DFT results

As measured, unstrained SiC (3C, F-43m) has a smallest direct gap of 5.8 eV (X5v-X1c critical point transition, assigned with band calculation, reflectivity). Within HSE06@PBE, 4H-SiC (-2.4% biaxial strain in the (0001) plane, other dimensions held) is found to have a computed lowest direct band-gap energy E_dir of 4.354 eV.